With r²SCAN+rVV10, we obtain for Rb3ErBi2S6 (C2/m) a Bader volume averaged over Rb sites of 27.3 Å3, a Bader volume averaged over Er sites of 15.2 Å3, a Bader volume averaged over Bi sites of 22.2 Å3 and a Bader volume averaged over S sites of 31.8 Å3.
Calculations on orthorhombic CaTi2O(PO4)2 (Pnma) with r²SCAN+U yield a hole effective mass along b of 3.5 m_e.
Calculations on tetragonal NbCoGa5 (P4/mmm) with r²SCAN yield a Drude plasma frequency of 4.83 eV, a √⟨v_F²⟩ of 5.56 ×10⁵ m/s, a resistivity–mean free path product (ρλ) of 13.2 ×10⁻¹⁶ Ω m², a lowest plasma frequency ωp of 3.29 eV, a Drude plasma energy (maximum over directions) of 5.43 eV and a ρ × λ (best axis) of 10.5 ×10⁻¹⁶ Ω m².
With r²SCAN, we obtain for monoclinic YbMgF4 (C2/c) a Bader volume averaged over Yb sites of 14.5 Å3, a Bader volume averaged over Mg sites of 4.7 Å3 and a Bader volume averaged over F sites of 14.2 Å3.
With r²SCAN+rVV10, we obtain for Rb2Na2BaSb2 (R-3m) a convex hull distance ΔE_hull of 24 meV per atom, a cohesive energy (E_coh) of 2.43 eV atom⁻¹, a mass density of 3.83 g cm⁻³ and an E_form (SOC) of -0.751 eV atom⁻¹.
With r²SCAN, we obtain for orthorhombic MgAlB4 (Immm) a density of electronic states at εF of 0.12 per eV per atom.
Calculations on rhombohedral Sc2Au17 (R-3m) with r²SCAN yield a net magnetic moment μ of 0.05 Bohr magnetons per atom.
Calculations on tetragonal Li6ZnO4 (P4_2/nmc) with r²SCAN+SOC yield a SOC-induced valence-band spin splitting of 0.00 meV, a spin-splitting coefficient αVB of 0.00 eV Å, a spin splitting of the conduction band of 0.00 meV and a coefficient α of the linear-in-k spin splitting in the conduction band of 0.00 eV Å.
With r²SCAN, we obtain for monoclinic ZrTi2Ni2Pd2As4 (Pm) a Drude plasma frequency of 1.05 eV, a √⟨v_F²⟩ of 2.03 ×10⁵ m/s, a resistivity–mean free path product (ρλ) of 95.6 ×10⁻¹⁶ Ω m², a lowest plasma frequency ωp of 0.86 eV, a Drude plasma energy (maximum over directions) of 1.23 eV and a ρ × λ (best axis) of 73.3 ×10⁻¹⁶ Ω m².
With r²SCAN, we obtain for MoCoP (P21/m) a Drude plasma frequency of 1.64 eV, a √⟨v_F²⟩ of 1.85 ×10⁵ m/s, a resistivity–mean free path product (ρλ) of 35.9 ×10⁻¹⁶ Ω m², a lowest plasma frequency ωp of 1.09 eV, a Drude plasma energy (maximum over directions) of 2.12 eV and a ρ × λ (best axis) of 22.1 ×10⁻¹⁶ Ω m².
With r²SCAN, we obtain for monoclinic Sc6As2P3S (C2/m) a Fermi-level DOS projected onto Sc 3d orbitals (per eV per Sc atom) of 0.27, a Fermi-level DOS projected onto As 4s orbitals (per eV per As atom) of 0.001, a Fermi-level DOS projected onto As 4p orbitals (per eV per As atom) of 0.059, a Fermi-level DOS projected onto P 3p orbitals (per eV per P atom) of 0.046 and a Fermi-level DOS projected onto S 3p orbitals (per eV per S atom) of 0.035.
With r²SCAN, we obtain for orthorhombic NaScB14 (Imma) a VB1–VB2 splitting of 0.76 eV.
With r²SCAN+rVV10, we obtain for monoclinic Ba3CuAg (C2/m) a density of electronic states at εF of 0.81 per eV per atom.
Calculations on BaLaMg2Ru (P4/mmm) with r²SCAN yield a per-atom electron population of the occupied Ru(4d) states of 7.8 and a ruthenium 4d band centre (filled states only, Fermi level at zero) of -2.00 eV.
With r²SCAN+U, we obtain for spinel LiCr2O4 a magnetic polarization J of 0.84 T and an electron spin polarisation at εF of 100 %.
Calculations on alpha-manganese orthogermanate with r²SCAN+U yield a second-order elastic constant C11 of 156 GPa, a second-order elastic constant C12 of 83.6 GPa, a second-order elastic constant C13 of 83.0 GPa, a second-order elastic constant C22 of 190 GPa, a second-order elastic constant C23 of 89.8 GPa and a second-order elastic constant C33 of 249 GPa.